Simulation summary

| formula | symmetry | case | functional | remark | result |
|---|---|---|---|---|---|
| Ge | - | (In_Ge + F_i) complex, at the measured lattice, charge 0, C1 but nearly Cs symmetry, atom: the defect's F, with 1 Ge and 1 In as neighbours | r²SCAN | the cell may be too small | bond angle Ge-F-In 132 degrees |
| SiH3Cl(ads) → SiH3(ads) + Cl(ads) on Si-terminated tetragonal MoSi2(112), CO-precovered at 9.7 nm⁻² | - | slab cell with a surface area of 1.24 nm² | optB88-vdW//rev-vdW-DF2 | the same calculation in rev-vdW-DF2 missed its lab check on clean surfaces' barriers; the layer has a lower arrangement that the search missed; the surface itself rearranges; counts from the reactant's rearranged layer; the top may be too high, as its layer is in a higher form than the reactant's; may include a further rebuilding of the surface; only an estimate, as no saddle converged | energy of the transition state relative to the gas-phase reactant 1.64 eV |
| GaInO4Zn | P2/m, #10 | (Si_Ga + F_i) complex, ordered-cation model, N↑ − N↓ equivalent to 2 μB at q = +2 and 1 μB at q = +1 | HSE | the same atoms are lower as another defect; the pair isn't bound at some charges; such values missed their lab check | effective phonon energy (charge +2, along the +2/+1 configuration coordinate) 25 meV; relaxation energy (charge +1, from the geometry of charge +2) 1.31 eV; Huang Rhys factor (charge +1, from the geometry of charge +2) 39; effective phonon energy (charge +1, along the +2/+1 configuration coordinate) 30 meV; emission width at 0 K (electron capture at charge +2) 0.51 eV |
| 4H-CSi | - | (Ga_Si + H_i) complex, quasi-cubic Si site, spin moment 1 μB in charge state -1 and 0 μB in charge state -2 | HSE | one charge is never the lowest (negative U); the pair isn't bound at some charges; such barriers missed their lab check, and real ones can be far lower | classical capture barrier from the configuration-coordinate curves (electron capture at charge -1) 0.17 eV; Marcus capture barrier (electron capture at charge -1) 0.21 eV; Marcus capture barrier (hole capture at charge -2) 0.28 eV |